DFT results

Crystal	Space group	Theory	Density of states within about 0.2 eV of the Fermi level [states/eV per atom]
InBPSb	Pmm2, #25	MGGAC	0.188